Within r²SCAN+rVV10, Tl2CdSnTe4 (I-42m, #121) is found to have a density of states effective mass for electrons of 0.51 m₀, an effective density of states in the conduction band at 300 K of 9.3e+18 cm⁻³, an energy separation to the next conduction band of 1.48 eV, a hole effective mass m_h* of 0.41 m₀, a valence band DOS mass of 0.49 m₀ and a valence band effective density of states N_v at 300 K of 8.6e+18 cm⁻³.